Calculated properties

[Au(CH2N5)2]⁻ dissolved in water, linear, singlet, ligand bound by 2 ring N; ligand, in any protonation state: 5-aminotetrazolate by B3LYP-D4/C-PCM with no outer waters => Au–N(ring) distance 2.023 Å